{"formula": "Na2CdHfSe2Te2", "sg": "Fmm2, No. 42", "xc": "GGA-PBEsol", "formation enthalpy [eV per atom]": -0.76}
{"formula": "ScCoAgZn", "sg": "Imm2", "xc": "r²SCAN", "magnetization M [μ_B/atom]": 0.28}
{"formula": "MnFe2Co3Si6", "sg": "C2/m, No. 12", "xc": "PBEsol+SOC", "magnetization M [μ_B/atom]": 0.12}
{"formula": "KCaYF6", "sg": "P-6", "xc": "GGA-PBEsol", "static ε_r": 10.1}
{"formula": "ZrPtS3Te", "sg": "P3m1, No. 156", "case": "(0001)-plane biaxial strain: +0.5%", "xc": "rVV10", "lowest ω_opt(Γ) (< 0 if imaginary) [1/cm]": 28.48}
{"formula": "Cd4Hg3S6Se", "sg": "R3m, No. 160", "case": "under 2 GPa pressure", "xc": "HISS+SOC", "calculated band gap [eV]": 0.97}
{"formula": "Ta2NbPt", "sg": "P4/mmm, No. 123", "xc": "r2SCAN-L", "cell volume per atom [Å^3/atom]": 17.3}
{"formula": "ordered Mg0.5Zn0.5S0.5Se0.5", "sg": "Pmm2, No. 25", "xc": "DD-r2SCANH", "calculated minimum vertical band gap [eV]": 3.769}
{"formula": "Ga4BSb5", "sg": "Imm2", "xc": "HSE", "cell volume per atom [Å^3/atom]": 26.4}
{"formula": "SnPbGe2", "sg": "Pmc21", "case": "+0.8% biaxial strain in the (001) plane", "xc": "GGA-PBEsol", "lowest ω_opt(Γ) (< 0 if imaginary) [1/cm]": 25.04}
{"formula": "rhombohedral gadolinium oxyfluoride", "xc": "GGA-PBEsol", "lowest ω_opt(Γ) (< 0 if imaginary) [1/cm]": 99.59}
{"formula": "silver aluminum telluride", "sg": "P3m1, No. 156", "xc": "r²SCAN", "remark": "without LO-TO splitting", "maximum zone-center phonon frequency (no LO-TO splitting) [1/cm]": 298}
{"formula": "PtAgCu", "sg": "I4mm", "xc": "SOGGA11", "remark": "doubtful", "average band velocity magnitude at E_F [10⁵ m/s]": 7.761}
{"formula": "Rb2KTlI4", "sg": "P2/m, No. 10", "xc": "HSE", "cell volume per atom [Å^3/atom]": 48.4}
{"formula": "In2Si2O7", "sg": "C2/m", "case": "-2% uniaxial strain along [001]", "xc": "HSE", "calculated band gap [eV]": 4.73}
{"formula": "Rb2TlI3", "sg": "Immm, No. 71", "case": "(001)-plane biaxial strain: +1.5%", "xc": "LDA", "strain energy E_s [meV/atom]": 1.588, "average in-plane stress (σ_xx + σ_yy)/2 (tensile > 0) [GPa]": 0.383}
{"formula": "Cu5InSb", "sg": "P4/mmm, No. 123", "xc": "r2SCAN+rVV10", "formation enthalpy [eV per atom]": 0.10}
{"formula": "RbMgBi", "sg": "P4/nmm, No. 129", "case": "(110)-plane biaxial strain: -2.25%", "xc": "B1WC", "calculated band gap [eV]": 1.21}
{"formula": "ordered Mg0.5Zn0.5SiSb1.5P0.5", "sg": "P1, No. 1", "case": "+1.6% uniaxial deformation along [001]", "xc": "HSE", "cell volume per atom [Å^3/atom]": 26.5}
{"formula": "HfZrPt2Ga4", "sg": "Amm2", "case": "at 4 GPa", "xc": "r2SCAN-L", "mean density of states in a window of roughly ±0.2 eV centred on E_F [states/eV per atom]": 0.368}
{"formula": "ordered CuTi2Sb0.5P2.5", "sg": "Fmm2, No. 42", "xc": "GGA-PBEsol", "cell volume per atom [Å^3/atom]": 14.8}
{"formula": "CuPdAs", "sg": "P4/nmm", "case": "on the lattice of RhPdAs", "xc": "r²SCAN", "ρλ product along [001] [10⁻¹⁶ Ω m²]": 11.23}
{"formula": "ordered Cd0.25Hg0.75Te", "sg": "I-42m, No. 121", "case": "under 2 GPa pressure", "xc": "Stillinger-Weber (force field)", "cell volume per atom [Å^3/atom]": 32.3}
{"formula": "ScIn2Al", "sg": "I-4m2, No. 119", "xc": "SevenNet-0 (machine-learned potential)", "cell volume per atom [Å^3/atom]": 21.6}